DFT results

At the r2SCAN+rVV10 level, orthorhombic CuLa₂ScTe₅ [No. 36] shows a La 5d orbital occupancy per atom of 1.9, a La 4f orbital occupancy per atom of 0.2, a normalized first moment of the occupied La 4f projected density of states about the VBM of -1.91 eV, a Cu 3d orbital occupancy per atom of 9.8, a normalized first moment of the occupied Cu 3d projected density of states about the VBM of -2.48 eV and a Sc 3d orbital occupancy per atom of 1.8.
At the r2SCAN level, rhombohedral Al₃RuSc₂ [No. 166] shows a Drude plasma energy ħΩ_p of 4.14 eV, a root mean square (RMS) electron velocity on the Fermi surface of 4.24 ×10⁵ m/s, a ρ0λ product of 12.8 ×10⁻¹⁶ Ω m², a minimum plasma frequency of 4.07 eV, a maximum plasma frequency of 4.27 eV and a resistivity × MFP along the best axis of 11.7 ×10⁻¹⁶ Ω m².
According to r2SCAN, NaAl(PO4)F [C2/c] has a density-of-states mass of conduction electrons of 0.48 mₑ, a Nc at 300 K of 8.4e+18 per cm³, a CB1–CB2 separation of 2.81 eV, an effective mass (holes) of 3.7 mₑ, a hole DOS effective mass of 3.8 mₑ and a valence-band effective DOS at 300 K of 1.9e+20 per cm³.
According to r2SCAN, tetragonal AgAu₃Ca₄ [No. 139] has a density of states at the Fermi energy including spin-orbit interaction of 0.64 per eV per atom.